First-principles data

clean Si(001)-(2×1) apart from the reaction site, reaction SiHCl2* → SiHCl* + Cl* (decomposition of an adsorbed fragment; the group's Cl moves to a surface Si atom that is bonded to its site, and its Si atom bonds to a surface Si atom that is bonded to its site) at neighbouring atoms of two dimers in one row (Si-SiHCl2 and Si-H), periodic surface cell, 2.36 nm² | r2SCAN+rVV10 (remark: the reference surface isn't in its lowest form; the reference surface relaxed to a lower form) | zero-point correction to the activation barrier: -0.03 eV | zero-point correction to the reaction energy: 0.00 eV